{"formula": "ordered Sr0.5Ca2.5GeO", "sg": "I4/mmm", "xc": "r²SCANh", "volume [Å³/atom]": 21.6}
{"formula": "YInCu2O4", "sg": "P2/m", "xc": "r2SCAN", "volume [Å³/atom]": 14.6}
{"formula": "YSc2AlN4", "sg": "R3m", "xc": "PET-OMAD-S (machine-learned potential)", "volume [Å³/atom]": 11.2}
{"formula": "Co2PdPt5", "sg": "I4/mmm", "case": "+1.2% uniaxial strain along [001]", "xc": "r²SCAN+rVV10", "volume [Å³/atom]": 14.3}
{"formula": "ordered Ti2Ni2InSb0.5As0.5", "sg": "I-4", "xc": "r2SCAN", "volume [Å³/atom]": 16.5}
{"formula": "Ca2LaNbO6", "sg": "R-3", "xc": "mBEEF", "volume [Å³/atom]": 14.6}
{"formula": "CrGe2", "sg": "I4/mmm", "xc": "LAK", "volume [Å³/atom]": 13.9}
{"formula": "Cu2AgZn", "sg": "P4mm", "xc": "PET-MAD-S 1.6 (machine-learned potential)", "volume [Å³/atom]": 13.5}